Formula, System, Functional, Remark, Result
"thermally activated (plasma-free) ALD of TaSi2 on TaSi2(10-12) with Si termination, half-cycles in the order TaBr5, Si3H8", "doses: 10 Pa for 2 s then 100 Pa for 10 s, with 5 s purges", a mean-field microkinetic model on optB88-vdW//rev-vdW-DF2 (worse than guessing on published processes), "this model missed its lab check; some by-products' volatility is assumed; saturation is unsure, as dense layers rebuild the surface; no growth of TaSi2; that may be false, as this functional puts deposition too far uphill; the outcome rests on a by-product's vapour pressure, which is very unsure", net Si growth per cycle (200 °C) 0.23 atoms/nm²; net Ta growth per cycle (200 °C) 0.12 atoms/nm²
"thermal ALD of WSi2 on Si-terminated tetragonal WSi2(112) from WCl6, then SiHCl3, then H2", "doses: 10 Pa for 2 s then 100 Pa for 10 s then 100 Pa for 10 s, with 5 s purges", a mean-field microkinetic model on optB88-vdW//rev-vdW-DF2 (worse than guessing on published processes), "this model missed its lab check; some by-products' volatility is assumed; saturation is unsure, as dense layers rebuild the surface; no growth of WSi2, with solid WCl4 favoured; that may be false, as this functional puts deposition too far uphill", net Si growth per cycle (100 °C) 0.00 atoms/nm²; net W growth per cycle (100 °C) 0.00 atoms/nm²
TiI4/Si2H6 thermal ALD process for TiSi2 on Si-terminated TiSi2(111) (C54 phase), "doses: 10 Pa for 2 s then 100 Pa for 10 s, with 5 s purges", a mean-field microkinetic model on rev-vdW-DF2 (worse than guessing on published processes), "this model missed its lab check; some by-products' volatility is assumed; saturation is unsure, as dense layers rebuild the surface; self-limited growth", net Si growth per cycle (300 °C) 0.33 atoms/nm²; net Ti growth per cycle (300 °C) 0.17 atoms/nm²; net Si growth per cycle (400 °C) 0.89 atoms/nm²; net Ti growth per cycle (400 °C) 0.44 atoms/nm²